{"formula": "MgSO4", "sg": "I-4", "case": "tellurium dopant on a sulfur site, 1 in 4", "xc": "SCAN", "absorption edge at α = 10 μm⁻¹ [eV]": 5.122, "reflectance (589 nm) [%]": 3.816, "refractive index at 589 nm": 1.486, "extinction coefficient at 589 nm": 0.000, "refractive index at 193 nm": 1.506, "extinction coefficient at 193 nm": 0.028}